DFT results

compound & space group & case & functional & remark & net spin magnetisation per cell [Bohr magnetons] & maximum site-projected spin moment [Bohr magnetons] \\
\hline
monoclinic CaH4Mg & P2_1/m & neutral hydrogen vacancy (site 3 of 4), 24 atoms per supercell & DFT-LDA & doubtful: a missing or small moment may come from starting with too little spin, or none & 0.000 & 0.000 \\
MgS & P63mc & neutral Mg vacancy (site 2 of 4), 48-atom cell & LAK & - & 2 & 0.320 \\